Calculated properties

| compound | system | functional | remark | result |
|---|---|---|---|---|
| OH-terminated bixbyite In2O3(111) with a bridging OH density of 3.4 nm⁻² | surface In atom (bonded to 5 O; 1.5 Å below the adsorbate-free surface's top heavy atom) beside the adsorbed product of the step O-ZnEt* + H2O → O-Zn(OH)* + C2H6 (earlier: ZnEt2 binds at O-H and loses Et as C2H6), adsorbed at an areal density of 0.56/nm² | HSE06 ΔSCF on r2SCAN+rVV10 geometries | its lab check passed, but had no case like this; the product may have lower forms | binding energy offset of the indium 3d5/2 photoemission peak from the substrate's own peak 0.57 eV |
| bare Cu(100) slab | In atom (in CH3In; bonded to C, and to 4 Cu of the surface) of reacted InMe3 (split into CH3In (on Cu) and 2 × CH3 (on Cu)), adsorbed at an areal density of 0.99/nm² | RPBE ΔSCF on r2SCAN+rVV10 geometries | not checked against measurements; other products may be lower | work-function-corrected In 3d5/2 core-level shift relative to In bonded to 3 C in gaseous InMe3 (adsorbate-free surface Φ added) -1.86 eV |